First-principles data

Pd2Ag7 (P-62m) by PET-OMAD-S (machine-learned potential) → shear modulus (Hill average) 31.93 GPa, Young's modulus (Hill average) 88.33 GPa, elastic constant C11 191.2 GPa, elastic constant C12 109.6 GPa, elastic constant C13 81.93 GPa, elastic constant C33 204.2 GPa
monoclinic barium bismuth arsenide (BaBi2As) (C2/m) by MACE-MPA-0 (machine-learned potential) → shear modulus (Hill average) 9.54 GPa, Young's modulus (Hill average) 25.80 GPa, highest zone-centre vibration of the computed cell 197.0 cm⁻¹, energy of mixing from BaAs3 and BaBi3 in the C2/m structure 70.25 meV/atom, Poisson's ratio (Hill average) 0.352, longitudinal speed of sound in a polycrystal 2.381 km/s
Mg4Si3GeP2As6 (P1) by PET-OMAD-S (machine-learned potential) → shear modulus (Hill average) 25.14 GPa, Young's modulus (Hill average) 66.38 GPa, highest zone-centre vibration of the computed cell 452.3 cm⁻¹, energy of mixing from Mg2Si2PAs3 and Mg2Ge2PAs3 in the C2 structure 0.547 meV/atom, Poisson's ratio (Hill average) 0.320, longitudinal speed of sound in a polycrystal 5.240 km/s
tetragonal rhodium nickel platinum germanide (Rh2NiPtGe2) (P-4m2) by PET-OMat-S (machine-learned potential) → shear modulus (Hill average) 59.54 GPa, Young's modulus (Hill average) 160.1 GPa, energy of mixing from RhPtGe and RhNiGe in the F-43m structure 10.00 meV/atom, Poisson's ratio (Hill average) 0.344, longitudinal speed of sound in a polycrystal 4.832 km/s, transverse speed of sound in a polycrystal 2.354 km/s